DFT results

Ba1 Br3 Cs1 (Pnma) / r2SCAN+rVV10 / mean atomic volume 39.2 Å^3/atom